First-principles data

## C₉H₁₇NO₂ (P1̄)
r2SCAN + SOC results
valence spin splitting: 0.00 meV
valence spin splitting coefficient α: 0.00 eV Å
conduction spin splitting: 0.00 meV
conduction spin splitting coefficient α: 0.00 eV Å

## rubidium lanthanum scandium selenide Rb₄La₃ScSe₈ (R3̄m)
r2SCAN + SOC results
valence spin splitting: 0.00 meV
valence spin splitting coefficient α: 0.00 eV Å
conduction spin splitting: 0.00 meV
conduction spin splitting coefficient α: 0.00 eV Å

## Ca₂AsP (P6̄m2)
r2SCAN + SOC results
valence spin splitting: 0.00 meV
conduction spin splitting: 0.00 meV

## Na2PdP2O7 (C2/c)
r2SCAN + SOC results
valence spin splitting: 0.00 meV
valence spin splitting coefficient α: 0.00 eV Å
conduction spin splitting: 0.00 meV
conduction spin splitting coefficient α: 0.00 eV Å

## Fr2GaCl5 (I4mm)
r2SCAN + SOC results
valence spin splitting: 0.00 meV
conduction spin splitting: 0.00 meV

## C₁₄H₉IN₄O₂ (P2₁)
r2SCAN + SOC results
valence spin splitting: 0.00 meV
valence spin splitting coefficient α: 0.11 eV Å
conduction spin splitting: 0.00 meV

## Bi₂O₂IBr (P4mm)
r2SCAN + SOC results
valence spin splitting: 36 meV
valence spin splitting coefficient α: 0.54 eV Å
conduction spin splitting: 23 meV
conduction spin splitting coefficient α: 0.48 eV Å

## Ag2HF3 (P-1)
r2SCAN + SOC results
valence spin splitting: 0.00 meV
valence spin splitting coefficient α: 0.00 eV Å
conduction spin splitting: 0.00 meV
conduction spin splitting coefficient α: 0.00 eV Å

## lead zirconium oxide PbZrO₃ (Cm)
r2SCAN + SOC results
valence spin splitting: 11 meV
valence spin splitting coefficient α: 0.36 eV Å
conduction spin splitting: 24 meV
conduction spin splitting coefficient α: 0.38 eV Å

## Ag2ZrSeS2 (C2/m)
r2SCAN + SOC results
valence spin splitting: 0.00 meV
valence spin splitting coefficient α: 0.00 eV Å
conduction spin splitting: 0.00 meV
conduction spin splitting coefficient α: 0.00 eV Å

## C₁₁H₁₀N₂O₅S (P1̄)
r2SCAN + SOC results
valence spin splitting: 0.00 meV
valence spin splitting coefficient α: 0.00 eV Å
conduction spin splitting: 0.00 meV
conduction spin splitting coefficient α: 0.00 eV Å

## ZnP₂N₄ (R3̄)
r2SCAN + SOC results
valence spin splitting: 0.00 meV
valence spin splitting coefficient α: 0.00 eV Å
conduction spin splitting: 0.00 meV
conduction spin splitting coefficient α: 0.00 eV Å

## InSbSe (Cm)
r2SCAN + SOC results
valence spin splitting: 50 meV
conduction spin splitting: 18 meV
conduction spin splitting coefficient α: 0.47 eV Å

## rubidium bismuth zinc bromide RbBiZn₂Br₈ (R3̄)
r2SCAN + SOC results
valence spin splitting: 0.00 meV
valence spin splitting coefficient α: 0.00 eV Å
conduction spin splitting: 0.00 meV
conduction spin splitting coefficient α: 0.00 eV Å

## sodium thallium cerium sulfide NaTl₃Ce₂S₆ (C2/m)
r2SCAN + SOC results
valence spin splitting: 0.00 meV
valence spin splitting coefficient α: 0.00 eV Å
conduction spin splitting: 0.00 meV
conduction spin splitting coefficient α: 0.00 eV Å

## NaCa2TcH6 (Fm-3m)
r2SCAN + SOC results
valence spin splitting: 0.00 meV
valence spin splitting coefficient α: 0.00 eV Å
conduction spin splitting: 0.00 meV
conduction spin splitting coefficient α: 0.00 eV Å

## C₁₆H₁₅ (P1̄)
r2SCAN + SOC results
valence spin splitting: 0.00 meV
valence spin splitting coefficient α: 0.00 eV Å
conduction spin splitting: 0.00 meV
conduction spin splitting coefficient α: 0.00 eV Å

## C₁₅H₁₃FO₂ (P1̄)
r2SCAN + SOC results
valence spin splitting: 0.00 meV
valence spin splitting coefficient α: 0.00 eV Å
conduction spin splitting: 0.00 meV
conduction spin splitting coefficient α: 0.00 eV Å

## actinium gallium hafnium oxide AcGaHfO₅ (C2/c)
r2SCAN + SOC results
valence spin splitting: 0.00 meV
valence spin splitting coefficient α: 0.00 eV Å
conduction spin splitting: 0.00 meV
conduction spin splitting coefficient α: 0.00 eV Å

## francium rubidium gold antimonide FrRb₂Au₃Sb₂ (R3̄m)
r2SCAN + SOC results
valence spin splitting: 0.00 meV
valence spin splitting coefficient α: 0.00 eV Å
conduction spin splitting: 0.00 meV
conduction spin splitting coefficient α: 0.00 eV Å

## Na2LiInBr4 (Cmcm)
r2SCAN + SOC results
valence spin splitting: 0.00 meV
valence spin splitting coefficient α: 0.00 eV Å
conduction spin splitting: 0.00 meV
conduction spin splitting coefficient α: 0.00 eV Å

## C₂₄H₂₈N₂O₆ (P1̄)
r2SCAN + SOC results
valence spin splitting: 0.00 meV
valence spin splitting coefficient α: 0.00 eV Å
conduction spin splitting: 0.00 meV
conduction spin splitting coefficient α: 0.00 eV Å

## Li2Ag4P6O18·2H2O (P-1)
r2SCAN + SOC results
valence spin splitting: 0.00 meV
valence spin splitting coefficient α: 0.00 eV Å
conduction spin splitting: 0.00 meV
conduction spin splitting coefficient α: 0.00 eV Å

## C₂₀H₁₃BrO₂S (P1̄)
r2SCAN + SOC results
valence spin splitting: 0.00 meV
valence spin splitting coefficient α: 0.00 eV Å
conduction spin splitting: 0.00 meV
conduction spin splitting coefficient α: 0.00 eV Å